Computed values

monoclinic HfO2, substitutional In impurity at the Hf site, spin magnetic moments of 1 and 0 μB in charge states 0 and -1, respectively
functional: DD-r2SCAN
remark: the same atoms are lower as another defect; the host also self-traps holes; such values missed their lab check
vertical absorption energy for exciting a valence band electron to the defect at charge 0: 2.53 eV